Calculated properties

Compound & Symmetry & Theory & Result \\
\hline
ordered CaSe$_{0.2}$S$_{0.8}$ & C2/m & r²SCAN & shortest Ca–S bond length 2.83 Å; shortest Ca–Se bond length 2.91 Å \\
As1 Mg1 P1 Si1 & I2$_1$2$_1$2$_1$ & r²SCAN & shortest Si–P bond length 2.26 Å; shortest Si–As bond length 2.35 Å; shortest Mg–P bond length 2.56 Å \\